Simulation summary

an N dangling bond (backed by two Si and one Ga) with S in place of the N near the interface of Si3N4 on the polar faces of GaN, 1.3 Å into the amorphous Si3N4 from interface 1, the Ga face, (0001), of GaN against Si3N4 by r²SCAN (remark: one site in one model; shallow levels aren't counted) -> stable charge across the gap of GaN 0.00 e